Simulation summary

DFT-r2SCAN predicts that Ti$_\text{i}$ diffusion in molybdenum monocarbide [P$\bar{6}$m2, no. 187] (remark: not checked against measurements) has a migration barrier (within the (001) plane) of 2.11 eV, a migration barrier (in all three dimensions) of 2.56 eV, a solution energy at the highest saddle (against bulk Ti) of 9.29 eV, an energy of the true interstitial above the lowest form, where it takes a host atom's site of 0.05 eV and a migration barrier as a true interstitial, never resting on a host atom's site of 2.06 eV.
LAK on r2SCAN geometries gives 3C-SiC (F-43m) with Zn on 3.12% of the C sites (1.5×10²¹ cm⁻³) (periodic array of neutral dopants, at the undoped r2SCAN lattice, no spin-orbit coupling) (remark: not checked against measurements) a shift on doping of the lowest level into which the conduction band edge splits (minority spin) of -0.096 eV, a spectral weight of the lowest level into which the conduction band edge splits (minority spin) of 30 %, a shift on doping of the second-lowest level into which the conduction band edge splits (minority spin) of 0.173 eV and a spectral weight of the second-lowest level into which the conduction band edge splits (minority spin) of 65 %.
RPBE on r2SCAN geometries gives the recoil ejection of Ni from the surface of clean (110) surface of NiAl (outward kick perpendicular to the surface on the Ni atom (4 Ni-Ni plus 6 Ni-Al surface bonds, 0.17 Å below the top atom), 0.92 nm² supercell at 0 K) (remark: not checked against measurements) a frozen-atom removal energy (to take neutral Ni far away with every atom frozen) of 5.38 eV.
RPBE on r2SCAN+rVV10 geometries gives a (001)-oriented ferroelectric PbZr$_{0.5}$Ti$_{0.5}$O$_3$ film (P4mm) sandwiched between short-circuited TiC(001) electrodes (16 cation planes thick, ending in (Zr,Ti)O2 below and PbO above, ordered alloy, rock-salt TiC strained to fit the film, abrupt single-domain model, polarized toward the top interface) (remark: the same calculation in HSE06 missed its lab check; the electrode is strained by up to 7.7%; carriers spilled into the film in r2SCAN+rVV10, so barriers and fields reflect a pinned band edge, not the interface) an electron barrier (interface that the polarization points away from) of 0.84 eV, an electron barrier (interface that the polarization points toward) of -0.21 eV, a hole barrier (interface that the polarization points away from) of 1.67 eV and a hole barrier (interface that the polarization points toward) of 2.72 eV.
DFT-PBEsol predicts that a Cl$_\text{S}$-N$_\text{S}$ pair in 2H-moly disulfide [P6$_3$/mmc, no. 194] (2H polytype, lattice fixed to experiment, defect charge -1, point group Cs) has a mean distance from N to 3 Mo neighbours (for the defect's N) of 1.983 Å.
DFT (LDA) predicts that Ruddlesden-Popper Ba4Hf3O10 ((001) film at +2% biaxial strain, space group Cmce, the ideal Ruddlesden-Popper cell's axes a ≤ b) (remark: the same calculation in r2SCAN+rVV10 missed its lab check; functionals give different space groups; r2SCAN+rVV10 missed a lab check of how strain shifts anatase's soft mode) has a soft-mode frequency along a of 79 cm-1, a soft-mode frequency along b of 79 cm-1, a soft-mode frequency along c of 113 cm-1, a soft-mode share of the ionic permittivity along a of 0.44, a soft-mode share of the ionic permittivity along b of 0.44 and a soft-mode share of the ionic permittivity along c of 0.19.
HSE06 ΔSCF on r2SCAN geometries predicts that an O atom (neighbours Ga at 1.87 Å (which has 4 O), Zn at 1.96 Å (4 O), Zn at 2.04 Å (5 O), Zn at 2.08 Å (4 O)) in amorphous In-Ga-Zn-O (In:Ga:Zn = 5:1:3) (pristine structure from quench run 5) (remark: not checked against measurements; a learned potential made the glass) has a core-level O 1s binding-energy shift (relative to its element's mean in the defect-free film) of 0.73 eV.
DFT-r2SCAN predicts that La impurity in nickel monosilicide [Pnma, no. 62] (rich limits from the elemental reference phases or the onset of spontaneous vacancy formation, neglecting secondary compound phases) (remark: this method missed its lab check; may not be converged with the cell's size; this route is in doubt) has an equilibrium activation energy of diffusion by Si vacancies, from its most stable site (Ni-rich) of 0.20 eV and an equilibrium activation energy of diffusion by Si vacancies, from its most stable site (Si-rich) of 1.14 eV.